DFT results

B3PW91 gives In2GaSb3 in #156 (remark: doubtful: the step to a band edge, which was taken from another method's bands, may not hold here) a computed band gap of 0.45 eV.
GGA-PBEsol predicts that Pt4GeSi in P-6m2 has a density of states within about 0.2 eV of the Fermi level of 0.458 states/eV per atom.
GGA-PBE gives Co3RuSi4 in #146 a density of states within about 0.2 eV of the Fermi level of 0.556 states/eV per atom, a spin polarisation near the Fermi level of -46.51 % and a largest spin moment on one atom of 0.285 μB.
PET-OMAD-S (machine-learned potential) predicts that ordered Sc0.5Al0.5N in #166 (at 12 GPa) has a volume of 9.3 Å³/atom.
CHGNet 0.3.0 (machine-learned potential) predicts that Au4In3Sn in #25 (remark: doubtful: it relaxed to a cell whose proportions differ from the given one's by over 8%) has a volume of 22.3 Å³/atom.
GGA-PBE gives BiFeO3 in #161 (spins ferromagnetic) a magnetic moment of 0.66 μB/atom. In the lab, BiFeO3 (perovskite) shows a saturation moment per atom of 0.01 μB (in a saturating field, 5 K, weak ferromagnetism of canted antiferromagnet, epitaxial film, SQUID magnetometry).
DFT-LDA gives TiMoCN in #156 a volume of 9.6 Å³/atom.
GGA-PBE gives zinc blende Si0.5Ge0.5 (-1% biaxial strain in the (001) plane) an energy relative to the unstrained cell of 2.013 meV/atom and a mean in-plane stress, positive in tension of -1.486 GPa.
GGA-PBEsol gives In2AlN3 in #164 (+2.4% uniaxial strain along [11-20], other dimensions held) an energy relative to the unstrained cell of 6.565 meV/atom and a uniaxial stress, positive in tension of 7.905 GPa.
GFN1-xTB (tight binding) gives ordered In0.75Al0.25N in #12 (+2% uniaxial strain along [001], other dimensions held) an energy relative to the unstrained cell of 4.024 meV/atom and a uniaxial stress, positive in tension of 4.674 GPa.
PW91 predicts that ordered Hf0.5Zr0.5N in #123 (+0.8% biaxial strain in the (001) plane) has a volume of 12.1 Å³/atom.
rev-vdW-DF2 gives 1T-CrSe2 (+1.5% biaxial strain in the (0001) plane, other dimensions held) a magnetic moment of 0.74 μB/atom.